Calculated properties

[ωB97M-V//ωB97X-D3(BJ)] the gas-phase dissociation SiF3(NEt2)⁺ → SiF3 + NEt2⁺ (rearranged) (remark: not checked against measurements): energy of dissociation at 0 K = 0.98 eV
[ωB97M-V//ωB97X-D3(BJ)] gas-phase dissociation RhCp(CO)(NCMe)⁺ → Rh(CO)(NCMe) + Cp⁺, NCMe: acetonitrile (remark: not checked against measurements): energy of dissociation at 0 K = 5.20 eV
[ωB97M-V//ωB97X-D3(BJ)] the gas-phase dissociation Si2⁺ → Si⁺ + Si, parent molecule: disilicon (remark: not checked against measurements): energy of dissociation at 0 K = 3.41 eV
[ωB97M-V//ωB97X-D3(BJ)] unimolecular decomposition of isolated Zn(O2CH)⁺ to O2CH and Zn⁺ (remark: not checked against measurements): energy of dissociation at 0 K = 3.34 eV
[ωB97M-V//ωB97X-D3(BJ)] gas-phase dissociation BMe2(PH3)⁺ → BMe2 + PH3⁺ (remark: not checked against measurements): energy of dissociation at 0 K = 5.25 eV
[ωB97M-V//ωB97X-D3(BJ)] the gas-phase dissociation tBuCl⁻ (in loosely held pieces) → CH3CCl(CH2)CH3 + H⁻, parent molecule: tert-butyl chloride (remark: not checked against measurements): energy of dissociation at 0 K = 3.84 eV
[ωB97M-V//ωB97X-D3(BJ)] gas-phase fragmentation pathway [BeBr]⁺ → [Br]⁺ + Be (remark: not checked against measurements): energy of dissociation at 0 K = 6.37 eV
[ωB97M-V//ωB97X-D3(BJ)] gas-phase dissociation Cr(acac)2⁻ → Cr(acac)⁻ + acac, acac: acetylacetonato (remark: not checked against measurements; spin-contaminated): energy of dissociation at 0 K = 5.03 eV
[ωB97M-V//ωB97X-D3(BJ)] the gas-phase dissociation InCl2(OSiMe3)⁺ → InCl2⁺ + OSiMe3 (remark: not checked against measurements): energy of dissociation at 0 K = 2.67 eV
[ωB97M-V//ωB97X-D3(BJ)] gas-phase dissociation Ti(C5Me5)(OMe)2⁻ → Ti(C5Me5)(OMe) + OCH3⁻ (remark: not checked against measurements; a ground state's spin is unsure; more diffuse functions might bind the anion more; the ion is at best metastable): energy of dissociation at 0 K = 2.94 eV
[ωB97M-V//ωB97X-D3(BJ)] gas-phase dissociation GaMe2(CH2SiMe3)⁻ → GaMe(CH2SiMe3) + CH3⁻ (remark: not checked against measurements; the ion is at best metastable): energy of dissociation at 0 K = 3.16 eV
[ωB97M-V//ωB97X-D3(BJ)] gas-phase reaction NbCl5⁻ → NbCl4⁻ + Cl (remark: not checked against measurements): energy of dissociation at 0 K = 3.45 eV
[ωB97M-V//ωB97X-D3(BJ)] gas-phase dissociation InCl2(NEt2)⁻ → InCl2 + NEt2⁻ (remark: not checked against measurements): energy of dissociation at 0 K = 3.50 eV
[ωB97M-V//ωB97X-D3(BJ)] the gas-phase dissociation HfBr(NMe2)2⁺ → Hf(NMe2)2 + Br⁺ (remark: not checked against measurements): energy of dissociation at 0 K = 10.14 eV
[ωB97M-V//ωB97X-D3(BJ)] the gas-phase dissociation FeCpCl(CO)2⁻ → FeCp(CO)2⁻ + Cl (remark: not checked against measurements; far from the other functionals; the double hybrid and the other functionals disagree): energy of dissociation at 0 K = 3.39 eV
[ωB97M-V//ωB97X-D3(BJ)] VOBr⁺ → Br⁺ + VO in the gas phase (remark: not checked against measurements): energy of dissociation at 0 K = 6.70 eV